- orthorhombic BaPd$_4$Cd(110) surface (Cmmm, #65): r²SCAN E$_{surf}$ 1.1 J/m²
- trigonal MgIBr (P-3m1, #164): r²SCAN total magnetic moment per atom 0.0 μ_B/atom